Simulation summary

TASK run on an O vacancy with added H near the interface of monoclinic HfO2(001) on amorphous SiO2, 2.5 Å into the monoclinic HfO2 from interface 1 (remark: one site in one model; a nearby site is lower; a lower state of another sort isn't counted; includes a wider rearrangement of the stack; the same calculation in HSE06 missed its lab check) finished: defect level (+1/-1) measured from the valence band edge of monoclinic HfO₂ = 4.31 eV